At the HSE level, Co2Al3 (P-3m1) shows an average DOS within approximately ±0.2 eV of the Fermi level of 0.557 states/eV per atom, a G_H of 83.84 GPa, a modulus of elasticity (Hill average) of 213.3 GPa, a second-order elastic constant C11 of 267.4 GPa, a second-order elastic constant C12 of 109.4 GPa and a second-order elastic constant C13 of 84.72 GPa.
At the mBEEF level, Cu3YP (#107) (in the YRh3P lattice) shows an average DOS within approximately ±0.2 eV of the Fermi level of 0.341 states/eV per atom.
According to GGA-PBEsol, cubic Laves phase Cr2Nb (uniaxially strained by +2.4% along [110], zero transverse strain) has an average DOS within approximately ±0.2 eV of the Fermi level of 1.169 states/eV per atom, a strain-induced change in total energy of 7.967 meV/atom and an applied uniaxial stress (σ > 0 for tension) of 7.755 GPa.
According to rev-vdW-DF2, Zr2Nb2Pd (I4/mmm) has an average DOS within approximately ±0.2 eV of the Fermi level of 0.922 states/eV per atom.
At the HSE level, Al3PtSr (#107) shows an average DOS within approximately ±0.2 eV of the Fermi level of 0.368 states/eV per atom, a G_H of 39.30 GPa, a modulus of elasticity (Hill average) of 101.1 GPa, a second-order elastic constant C11 of 133.0 GPa, a second-order elastic constant C12 of 28.41 GPa and a second-order elastic constant C13 of 65.29 GPa.
At the HSE level, NiSn3N (#63) shows an average DOS within approximately ±0.2 eV of the Fermi level of 0.291 states/eV per atom.
At the AM05 level, Cr3Si-type RhNb3 shows an average DOS within approximately ±0.2 eV of the Fermi level of 0.781 states/eV per atom.
According to r2SCAN-L, W3TiN4 (#187) has an average DOS within approximately ±0.2 eV of the Fermi level of 0.391 states/eV per atom.
According to r²SCAN, L10 PtV (uniaxial [001] strain of -1%) has an average DOS within approximately ±0.2 eV of the Fermi level of 0.626 states/eV per atom, a Fermi velocity averaged over the Fermi surface of 4.839 10⁵ m/s, a strain-induced change in total energy of 1.796 meV/atom and an applied uniaxial stress (σ > 0 for tension) of -3.929 GPa.
According to LDA, Ta3CrMo2 (P4/mmm) has an average DOS within approximately ±0.2 eV of the Fermi level of 0.706 states/eV per atom.
According to GGA-PBEsol, Mo2VTiO6 (#146) (remark: doubtful: it relaxed to a cell whose proportions differ from the given one's by over 8%) has an average DOS within approximately ±0.2 eV of the Fermi level of 0.516 states/eV per atom, a DOS spin polarization near E_F of -41.43 %, a second-order elastic constant C11 of 228.8 GPa, a second-order elastic constant C12 of 231.7 GPa, a second-order elastic constant C13 of 218.1 GPa and a second-order elastic constant C33 of 432.4 GPa.
According to GGA-PBEsol, AlCuW (#151) has an average DOS within approximately ±0.2 eV of the Fermi level of 0.615 states/eV per atom, a second-order elastic constant C11 of 224.2 GPa, a second-order elastic constant C12 of 163.1 GPa, a second-order elastic constant C13 of 129.0 GPa, a second-order elastic constant C33 of 335.2 GPa and a second-order elastic constant C44 of 67.47 GPa.
At the r²SCAN level, InCuAuHf (#216) (in the HfPdCuIn lattice) shows an average DOS within approximately ±0.2 eV of the Fermi level of 0.301 states/eV per atom and a Fermi velocity averaged over the Fermi surface of 7.749 10⁵ m/s.
According to WC, Zn4Pd3Ir (#123) has an average DOS within approximately ±0.2 eV of the Fermi level of 0.262 states/eV per atom.
According to LDA, LaC (#217) has an average DOS within approximately ±0.2 eV of the Fermi level of 1.116 states/eV per atom.
At the r2SCAN+rVV10 level, Zn2Ni3Mo (#123) shows an average DOS within approximately ±0.2 eV of the Fermi level of 0.532 states/eV per atom.
At the HSE level, C54-TiSi2 (-3.6% biaxial strain parallel to (001)) shows an average DOS within approximately ±0.2 eV of the Fermi level of 0.285 states/eV per atom, a strain-induced change in total energy of 43.66 meV/atom and a mean in-plane stress σ_∥ (positive = tensile) of -15.65 GPa.
According to GGA-PBEsol, LaPd4In2 (I4/mmm) has an average DOS within approximately ±0.2 eV of the Fermi level of 0.461 states/eV per atom, a G_H of 35.04 GPa, a modulus of elasticity (Hill average) of 96.09 GPa, a second-order elastic constant C11 of 181.7 GPa, a second-order elastic constant C12 of 119.7 GPa and a second-order elastic constant C13 of 87.13 GPa.
According to BEEF-vdW, Ca2Pd4SiGeAs2 (Amm2) has an average DOS within approximately ±0.2 eV of the Fermi level of 0.450 states/eV per atom.
According to r²SCAN, TiMo5RuAg (Pmm2) has an average DOS within approximately ±0.2 eV of the Fermi level of 0.876 states/eV per atom.
According to GGA-PBEsol, La2AlSi2 (Immm) has an average DOS within approximately ±0.2 eV of the Fermi level of 0.766 states/eV per atom, a G_H of 48.35 GPa, a modulus of elasticity (Hill average) of 119.7 GPa, a ħω_p (directional average) of 3.595 eV, a product of resistivity and electron mean free path, averaged over directions of 15.39 10⁻¹⁶ Ω m² and a Poisson's ratio from the Hill-averaged bulk and shear moduli of 0.237.
According to vdW-DF-cx, InCo2Ge2 (#164) has an average DOS within approximately ±0.2 eV of the Fermi level of 0.354 states/eV per atom.
At the r2SCAN+SOC level, PbHfSi2CGe3 (#8) shows an average DOS within approximately ±0.2 eV of the Fermi level of 0.107 states/eV per atom.
According to HSE12s, AlWB4 (#191) has an average DOS within approximately ±0.2 eV of the Fermi level of 0.249 states/eV per atom, a G_H of 127.4 GPa, a modulus of elasticity (Hill average) of 328.3 GPa, a second-order elastic constant C11 of 613.9 GPa, a second-order elastic constant C12 of 203.9 GPa and a second-order elastic constant C13 of 69.92 GPa.
According to r²SCAN, AuPt7 (#225) (remark: doubtful) has an average DOS within approximately ±0.2 eV of the Fermi level of 1.480 states/eV per atom.
According to TPSS, AlCoIrZr (#216) has an average DOS within approximately ±0.2 eV of the Fermi level of 0.296 states/eV per atom, a Fermi velocity averaged over the Fermi surface of 4.248 10⁵ m/s, a DOS spin polarization near E_F of 99.75 % and a largest local spin magnetic moment μ_spin of 1.059 μB.
According to GGA-PBEsol, AgPtZr4 (#123) has an average DOS within approximately ±0.2 eV of the Fermi level of 0.540 states/eV per atom, a G_H of 52.08 GPa, a modulus of elasticity (Hill average) of 137.8 GPa, a second-order elastic constant C11 of 203.6 GPa, a second-order elastic constant C12 of 88.53 GPa and a second-order elastic constant C13 of 110.2 GPa.
According to HSE12s, Sr2GaO4 (I4/mmm) (on the lattice of Sr2AlO4) (remark: doubtful: the average over energy may be far from the value at the Fermi level itself, and can even change the other way) has an average DOS within approximately ±0.2 eV of the Fermi level of 0.893 states/eV per atom.
According to r²SCAN, MnZr3O (#221) has an average DOS within approximately ±0.2 eV of the Fermi level of 0.715 states/eV per atom, a DOS spin polarization near E_F of -31.68 % and a largest local spin magnetic moment μ_spin of 4.103 μB.
At the HISS level, NiLaSc2 (#99) shows an average DOS within approximately ±0.2 eV of the Fermi level of 1.000 states/eV per atom and a Fermi velocity averaged over the Fermi surface of 2.528 10⁵ m/s.
According to SOGGA, GaB3N2Sb2 (Imm2) has an average DOS within approximately ±0.2 eV of the Fermi level of 0.206 states/eV per atom.
At the optB88-vdW level, Zn2Pt3Sr (#191) shows an average DOS within approximately ±0.2 eV of the Fermi level of 0.345 states/eV per atom.